Calculated properties

a-InGaZnO₄ model prepared by cooling at 270 K/ps, O atom (neighbours Ga at 1.84 Å (which has 4 O), Zn at 1.94 Å (4 O), In at 2.06 Å (3 O); 2.83 Å from the defect) at an O vacancy holding one H (charge 0; as H on metal; the missing O was bonded to 2 In and 2 Zn; nearest metals Zn at 1.9 Å, In at 2.0 Å, In at 2.5 Å, Zn at 2.8 Å and In at 3.5 Å) | LAK on r2SCAN geometries (remark: not checked against measurements; a learned potential made the glass; this form is never the stable one in HSE06) | contact hyperfine parameter for O-17 -53.6 MHz | principal ¹⁷O hyperfine coupling constant of smallest magnitude -40.0 MHz | intermediate-magnitude ¹⁷O A-tensor principal component -40.8 MHz | ¹⁷O hyperfine principal value (largest in magnitude) -80.2 MHz